CoPtHf4 (P4/mmm) by DFT-LDA => magnetic moment 0.00 μB per atom